Calculated properties

| Compound | Theory | Remark | Valence offset (film less substrate) [eV] | Conduction offset (film less substrate) [eV] |
|---|---|---|---|---|
| Mg3Sb2(10-11) (P-3m1)/CdSe(100) (F-43m) heterointerface | r2SCAN+rVV10 with HSE06 band edges | - | 1.56 | 0.69 |
| Fm-3m CdO(100) on P63/mmc InGaO3(10-12) | r2SCAN+rVV10 with HSE06 band edges | - | 0.76 | -1.66 |
| Cmc21 Cs2S3(110) on P21/c HfO2(10-1) | r2SCAN+rVV10 with HSE06 band edges | - | 2.82 | -0.42 |
| HfSiO4(100) (I41/amd)/K2PdCl6(111) (Fm-3m) heterointerface | r2SCAN+rVV10 with HSE06 band edges | - | -0.24 | 4.92 |
| ZnSnAs2(100) (I-42d)/Ba2MgWO6(100) (Fm-3m) heterointerface | r2SCAN+rVV10 with HSE06 band edges | - | 3.00 | -0.64 |
| BaWO4(101) (I41/a)/TiO2(101) (P42/mnm) heterointerface | r2SCAN+rVV10 with HSE06 band edges | - | -1.01 | 1.83 |
| P-4m2 Ga2AsP(001) [zincblende (100)] on F-43m AlP(100), fit 2 | r2SCAN+rVV10 with HSE06 band edges | not checked against measurements | 1.02 | 0.51 |
| Mg2Si(111) (Fm-3m)/CaGeN2(001) (I-42d) heterointerface | r2SCAN+rVV10 with HSE06 band edges | - | 1.88 | -1.59 |
| Cu2CdSiSe4(010) (Pmn21)/BaZnOS(001) (Cmcm) heterointerface | r2SCAN+rVV10 with HSE06 band edges | - | -0.08 | -1.88 |
| P4/nmm LaOBr(001) on P-1 Nb2Se9(001) | r2SCAN+rVV10 with HSE06 band edges | - | -1.37 | 2.16 |
| CuAlTe2(103) (I-42d)/AgInS2(103) (I-42d) heterointerface | r2SCAN+rVV10 with HSE06 band edges | not checked against measurements | 0.85 | 1.51 |
| P42/n Ag4SiO4(110) on Cmc21 Si2N2O(110) | r2SCAN+rVV10 with HSE06 band edges | - | 1.26 | -3.60 |